Computed values

Formula & Space group & Theory & V$_{zz}$ at the Mg nucleus [×10²¹ V/m²] & Magnesium electric field gradient (EFG) asymmetry parameter & Magnitude of the Mg quadrupole coupling constant [MHz] & Highest-frequency Mg NQR line [MHz] & V$_{zz}$ at the Ni nucleus [×10²¹ V/m²] & Nickel electric field gradient (EFG) asymmetry parameter \\
\hline
Ni$_3$Mg$_2$Sb & R$\bar{3}$m & r2SCAN & -0.85 & 0.00 & 4.09 & 1.23 & 3.91 & 0.73 \\